Calculated properties

| Formula | Symmetry | Case | Method | Remark | Result |
|---|---|---|---|---|---|
| intermetallic RuIrCu2Al8 | C222 | neutral Cu vacancy (V_Cu) (next to 8 Al and 2 Ru), 36-atom cell | r2SCAN+SOC | - | D(E) averaged from about 0.4 eV below to about 0.4 eV above E_F 0.358 states/eV per atom |
| HfTa2Al2 | P4/mbm | (101) surface, 10.8 Å film | r2SCAN meta-GGA | - | D(E) averaged from about 0.2 eV below to about 0.2 eV above E_F 0.638 states/eV per atom |
| cadmium iodide (CdI2) | P-3m1 | freestanding sheet, 4 layers | r2SCAN+D3(BJ) | - | VBM depth below vacuum 6.61 eV |
| ordered MoS0.5Te1.5 | P-6m2 | neutral S on the Mo site (S_Mo) (site 2 of 3), 36-atom cell | r2SCAN+rVV10 | - | average outward breathing displacement of the defect's nearest neighbours 0.135 Å; greatest distance moved by any host atom 0.297 Å |
| Li2BaGeO4 | I-42m | (100) facet, 8.1 Å film | HSE06 hybrid DFT | - | computed minimum direct band gap 4.396 eV |
| BeZn3SeTe3 | Cm | (010) surface, 10.3 Å film | HSE06 hybrid DFT | - | surface energy 0.23 J/m2 |
| rubidium ruthenium fluoride (RbRuF6) | - | (11-20)-oriented film, about 8 Å thick | HSE06 hybrid DFT | - | magnetic moment per atom 0.38 μB/atom |
| NbCuSe2 | P63mc | (11-20) surface, 3.5 Å film | DFT (PBEsol) | - | surface energy 0.97 J/m2 |
| β-CoGa | - | Al atom occupying a Co lattice site (Al_Co), 1 in 16 | rev-vdW-DF2 | doubtful: it includes the strain energy of another functional's geometry | substitution energy 1.43 eV |
| ScPtAgIn | F-43m | (110) surface, 4.7 Å film | DFT (PBEsol) | - | D(E) averaged from about 0.2 eV below to about 0.2 eV above E_F 0.784 states/eV per atom |
| manganese ruthenium bismuth phosphide (MnRuBi2P2) | Pm | - | DFT (PBEsol) | doubtful: it relaxed to a cell whose proportions differ from the given one's by over 8% | D(E) averaged from about 0.4 eV below to about 0.4 eV above E_F 0.557 states/eV per atom; degree of spin polarisation around E_F -29.15 %; largest on-site spin moment 0.854 μ_B; MnRuP4–MnRuBi4 mixing energy (P2/m endmembers as reference) 91.02 meV per atom |
| YFe2GeP | I4mm | (100) facet, 7.7 Å film | r2SCAN meta-GGA | doubtful | workfunction 4.10 eV |